When a Ga atom (bonded to 4 O; 2.83 Å from the defect) at interstitial H (charge -1; as H on metal; nearest metals Ga at 1.6 Å, Zn at 2.0 Å, Ga at 2.8 Å, In at 3.0 Å and Ga at 3.3 Å) in amorphous-phase InGaZnO$_4$ is calculated with r²SCAN (remark: such values missed their lab check; a learned potential made the glass; usually not the lowest form at this charge; includes a lasting rearrangement of the glass), the ⁷¹Ga quadrupole coupling C_Q (eQV_zz/h) is -17.2 MHz and the quadrupolar asymmetry is 0.23.